formula & case & method & remark & result \\
\hline
argon–iodine neutral-atom pair in isolation & lowest-energy electronic solution found, head-on encounter, energy as E$_{CM}$ & scalar-relativistic PBE0 & not checked against measurements & r$_{min}$(E = 1000 eV) 0.600 Å; r$_{min}$(E = 3000 eV) 0.4047 Å \\
beryllium–gold neutral-atom pair in isolation & lowest-energy electronic solution found, head-on encounter, energy as E$_{CM}$ & scalar-relativistic MP2 & not checked against measurements & r$_{min}$(E = 1000 eV) 0.3972 Å; r$_{min}$(E = 3000 eV) 0.254 Å \\
gallium–tantalum neutral-atom pair in isolation & lowest-energy electronic solution found, head-on encounter, energy as E$_{CM}$ & scalar-relativistic r2SCAN & not checked against measurements & r$_{min}$(E = 300 eV) 0.878 Å; r$_{min}$(E = 1000 eV) 0.658 Å; r$_{min}$(E = 3000 eV) 0.4829 Å \\
an isolated pair of neutral Mg and Te atoms & lowest electronic state found, head-on collision, by centre-of-mass energy & scalar-relativistic ωB97M-V & not checked against measurements; the basis may hold a barely bound electron too tightly & r$_{min}$(E = 3000 eV) 0.357 Å \\